DFT-PBEsol predicts that a (112̄0)-oriented surface of 3R-AlCuO₂ (thickness t = 10.0 Å) has an E_surf of 1.5 J/m². HISS gives the (010) surface of Y3Sc7 (C2/m) (9.4 Å film) (remark: doubtful: it includes the strain energy of another functional's geometry) an E_surf of 1.1 J/m². DFT-HSE06 predicts that a (001)-oriented surface of Zn₃ScMg (Cmcm, orthorhombic) (thickness t = 8.7 Å) (remark: doubtful: it includes the strain energy of another functional's geometry) has an E_surf of 1.3 J/m². N12 predicts that a (110)-oriented surface of Bi₂In₃Sr₂ (C2/m, monoclinic) (thickness t = 9.5 Å) (remark: doubtful: it includes the strain energy of another functional's geometry) has an E_surf of 0.4 J/m².